Computed values

| formula | space group | system | method | heat of formation [eV atom⁻¹] |
|---|---|---|---|---|
| BaZrN2 | I-42d | - | r²SCAN | -1.5 |
| Ca2La4Ni3N6 | I4/mmm, #139 | - | r²SCAN | -1.1 |
| Nb2FeC | R-3m, #166 | - | r²SCAN | -0.2 |
| Li6Sb2O7 | P1, #1 | - | r²SCAN | -1.9 |
| WMo2N | C2/m, #12 | - | r²SCAN | -0.2 |
| Sc8O7 | P2/c, #13 | - | r²SCAN | -2.9 |
| LaGe3N5 | Pna21, #33 | - | r²SCAN | -0.5 |
| Ta3C2O2 | P-3m1 | - | r²SCAN+rVV10 | -1.5 |
| Y2CoTi2N5 | C2/m, #12 | - | r²SCAN | -1.4 |
| Nb5Ru4B | I4/mmm, #139 | spin-unpolarized | r²SCAN | -0.3 |
| HoCdMnScO6 | P-1, #2 | - | r²SCAN+U | -2.8 |
| ordered Sc0.5Ga0.5N | Pmn21, #31 | - | r²SCAN | -1.4 |